Simulation summary

[HISS] Hf4ZrC5 (I4/m): density of states within about 0.2 eV of the Fermi level = 0.087 states/eV per atom
[r2SCAN+rVV10] Rb3MnH5 (I4/mcm), V(H)^{0} center (1-fold site), 36-atom supercell (remark: not the ground state): largest spin moment on one atom = 3.729 μB
[DFT (r2SCAN)] Ti3Fe4Ga (P4/mmm), (110) slab, 4.1 Å thin film (remark: doubtful): density of states within about 0.2 eV of the Fermi level = 0.765 states/eV per atom, spin polarisation near the Fermi level = -42.26 %, largest spin moment on one atom = 2.307 μB
[MACE-MPA-0 (machine-learned potential)] Na2LiRhH6 (Fm-3m): formation energy = -0.40 eV per atom
[HSE06+D3] Bi4SSe5 (Cm): mean distance from Se to its 3 nearest neighbours = 2.925 Å
[vdW-DF2] HgZnSSe (Pm), (010) slab, 18.1 Å thin film: electron affinity = 5.16 eV
[DFT-PBEsol] Ti4FeNi (Cmmm): bulk modulus = 160 GPa
[DFT-PBEsol] CoPt2Cu4 (Immm), (100) slab, 5.3 Å thin film: net magnetic moment = 0.31 μB per atom
[MACE-MPA-0 (machine-learned potential)] LaTiPt2Zn (I-4m2), (100) surface, 4.0 Å film: surface energy = 1.18 J/m²
[TM] HfTaAg (P4/nmm), Zr(Ta) center, 1-in-8 replacement (remark: doubtful: it includes the strain energy of another functional's geometry): substitution energy = 0.31 eV
[hybrid DFT (HSE06)] PdCuAl2 (Fm-3m), Co(Pd) center, 1-in-8 replacement: density of states within about 0.4 eV of the Fermi level = 0.186 states/eV per atom
[PET-OMat-S (machine-learned potential)] CaMgAl (P-62m), Ge substituting for Al (next to 6 Ca and 3 Mg), 1 in 9: substitution energy = -1.25 eV